{"formula": "a-InGaZnO₄", "case": "O atom (bonded to 2 In, 1 Ga and 1 Zn; 2.45 Å from the defect) at an O vacancy holding one H (charge -1; as H on metal; the missing O was bonded to 2 In, 1 Ga and 1 Zn; nearest metals In at 2.1 Å, Ga at 2.1 Å, Zn at 2.2 Å, In at 2.3 Å and Zn at 3.3 Å)", "xc": "r²SCAN", "remark": "not checked against measurements; a learned potential made the glass; it may ionize in a larger cell; metals trap two of the electrons, and in HSE06 such forms are almost never as stable as charge +1; without the cell's charged background, about 0.2 eV higher per unit of positive charge; with the core hole its sign may differ", "ΔEB(O 1s, initial state) with respect to the pristine-film O average [eV]": 0.20, "initial-state O 1s core-level binding energy shift relative to the same atom in the defect-free structure [eV]": -0.11}